r2SCAN, quasi-harmonic to first order gives benitoite-type BaZrSi3O9 an average linear CTE at 300 K (r2SCAN) of 3.0 ppm/°C, a mean αL (r²SCAN, 300–1000 K) of 4.1 ppm/°C, an average Grüneisen parameter at 300 K (r2SCAN) of 0.50 and an isochoric temperature derivative of pressure at 300 K from r2SCAN of 0.96 MPa/K.